Calculated properties

DFT-HSE06 predicts that a neutral F interstitial in rubidium beryllium chloride RbBeCl3 (#36) (30-atom cell, from the pure elements) (remark: doubtful: it includes the strain energy of another functional's geometry) has a defect formation energy of -1.06 eV.
DD-RSH-CAM gives Sn2Pb8S5Te5 (#1) a computed maximum bandgap in the neighbourhood of the Fermi energy of 0.643 eV and a computed highest occupied to lowest unoccupied eigenvalue gap of 0.643 eV.
HISS gives HgCu2SiSe2Te2(110) surface (#42) (5.9 Å film) a computed minimum direct energy gap of 1.042 eV.
DFT-HSE06 gives an In atom occupying a Si lattice site (site 2 of 3) in lanthanum titanium iridium silicide La2TiIr3Si4 (#21) (1 in 12) a substitution energy E_sub of 1.76 eV.
GAM gives intermetallic InBi (#87) a density of states within about 0.2 eV of the Fermi energy of 0.550 states/eV per atom.
DFT-r2SCAN predicts that GaIn2AsSb2(100) surface (#119) (4.4 Å film) has an average nearest-neighbor distance of 2.616 angstrom, a film thickness (nucleus to nucleus) of 3.584 angstrom and a minimum nearest-neighbour distance of 2.582 angstrom.
DFT-r2SCAN predicts that an In atom occupying a Sn lattice site (site 1 of 6) in ordered Sn0.6Ge0.4 (#5) (1 in 18) has a density of states within about 0.4 eV of the Fermi energy of 0.148 states/eV per atom.
r2SCAN+rVV10 predicts that the platinum nickel boride PtNi2B (#63) has a computed band gap of 0.00 eV.
WC predicts that a Pb atom occupying an In lattice site in intermetallic ZrZnInAl (#47) (1 in 8) (remark: doubtful: it includes the strain energy of another functional's geometry) has a substitution energy E_sub of 0.97 eV.
SCAN gives a neutral Se vacancy defect in GeSe2 (#122) (30-atom cell, Ge-rich) (remark: doubtful: it includes the strain energy of another functional's geometry) a defect formation energy of 1.02 eV.
DFT-HSE06 predicts that the (100) face of europium hafnium sulfide EuHfS3 (#62) (14.1 Å film) (remark: doubtful) has a computed band gap of 1.13 eV.
DFT-PBEsol predicts that an Y atom occupying a Ca lattice site (site 2 of 2) in calcium palladium silicide CaPd3Si2 (#44) (1 in 6) has a substitution energy E_sub of -0.09 eV.
DFT-r2SCAN gives the silver gold aluminum antimonide Ag7AuAl2Sb (#8) an average bond length from Al to its 12 closest atoms of 2.858 angstrom.
DFT-r2SCAN gives a neutral La vacancy defect in intermetallic MgLa2Au3Ga4 (#115) (30-atom cell) a mean outward displacement of first-shell atoms from the defect site of -0.015 angstrom and a largest displacement of a host atom of 0.084 angstrom.
SevenNet-0 (machine-learned potential) predicts that TeSO4 (Ima2) has a ΔHf of -1.10 eV/atom.
DFT-r2SCAN predicts that the (11-20) surface of ScZn2 (P6/mmm) (4.3 Å film) has a specific surface energy of 1.51 J/m2.
PET-MAD-S 1.6 (machine-learned potential) gives Al5InSbAs5 (#6) a G_Hill of 34.36 GPa, an isotropic Young's modulus in the Voigt–Reuss–Hill (VRH) scheme of 86.90 GPa, a highest Γ-point phonon frequency of the simulation cell of 368.0 cm-1, an energy relative to the composition-weighted average of InAl5Sb6 and InAl5As6 in their Pm forms of 23.41 meV per atom, a Poisson's ratio (Voigt–Reuss–Hill average) of 0.265 and a Vickers hardness predicted by an empirical model of 5.188 GPa.
DFT-PBEsol predicts that the (11-20) face of cesium cadmium bismuth bromide CsCdBiBr6 (#149) (14.5 Å film) has a conduction band minimum below the vacuum level of 3.74 eV.
DFT-HSE06 gives a Hf atom occupying a Zr lattice site in zirconium iridium nickel silicide Zr2IrNi3Si4 (#115) (1 in 8) a density of states within about 0.4 eV of the Fermi energy of 0.270 states/eV per atom.
DFT-HSE06 predicts that a slab model of the (10-10) surface of Pd3Ti3Ge2Si (about 11 Å thick (on the ordered crystal's own axes), with Pt for the outermost Ge) (remark: doubtful) has a WF of 4.22 eV.
r2SCAN+D3(BJ)-ATM gives the (11-20) face of yttrium gallium germanide YGaGe (#156) (10.3 Å film) (remark: doubtful: the cell's symmetry or starting geometry may have kept it from a lower structure) a density of states within about 0.2 eV of the Fermi energy of 0.358 states/eV per atom.
mBEEF gives intermetallic Rh2ZnIn2 (#127) a density of states within about 0.4 eV of the Fermi energy of 0.397 states/eV per atom.
DFT-HSE06 predicts that GaIn4P4Sb(100) surface (#44) (4.2 Å film) has a computed minimum direct energy gap of 1.167 eV.
MACE-MPA-0 (machine-learned potential) predicts that the hafnium niobium nickel silicide HfNbNiSi2 (#12) has a G_Hill of 94.14 GPa, an isotropic Young's modulus in the Voigt–Reuss–Hill (VRH) scheme of 240.8 GPa, a Poisson's ratio (Voigt–Reuss–Hill average) of 0.279, a longitudinal wave velocity of the polycrystalline aggregate of 5.985 km/s, a transverse sound velocity vt of the polycrystalline aggregate of 3.314 km/s and a θD from the mean sound velocity of 446.1 K.